We ran PBE on monoclinic IrCoGeSi (space group P21, no. 4) and found that its separation of the closest pair of atoms is 2.374 Å.
We ran PBEsol on Fe2GaN (space group P21) and found that its separation of the closest pair of atoms is 1.853 Å.
We ran PBE on monoclinic YSc5N6 (space group C2/m, no. 12) and found that its separation of the closest pair of atoms is 2.195 Å.
When monoclinic Zr4TiC5 (space group C2/m, no. 12) is calculated with PBE, the separation of the closest pair of atoms is 2.265 Å.
We ran PBE on monoclinic PtNiGeSi (space group P21, no. 4) and found that its separation of the closest pair of atoms is 2.398 Å.
We ran PBE on monoclinic Te5Se (space group C2, no. 5) and found that its separation of the closest pair of atoms is 2.667 Å.
When monoclinic GaAl4 (space group C2/m, no. 12) is calculated with PBEsol, the separation of the closest pair of atoms is 2.829 Å.
When a monoclinic Nb2Cr2CN(010) slab (space group P21/m, no. 11) (9.1 Å thick film) is calculated with PBEsol (remark: doubtful: a missing or small moment may come from starting with too little spin, or none), the separation of the closest pair of atoms is 1.898 Å.
We ran r²SCAN on monoclinic AgAl5 (space group C2/m, no. 12) and found that its separation of the closest pair of atoms is 2.789 Å.
We ran PBE on monoclinic Ga4PAs2Sb (space group Cm, no. 8) and found that its separation of the closest pair of atoms is 2.391 Å.
We ran PBEsol on C-type lutetium disilicate and found that its separation of the closest pair of atoms is 1.641 Å.
When monoclinic AlNbO4 (space group C2/m) is calculated with PBE, the separation of the closest pair of atoms is 1.802 Å.